With HSE06@PBE, we obtain for the barium magnesium tin oxide BaMgSn2O6 [P4/mmm] a calculated bandgap energy of 2.97 eV.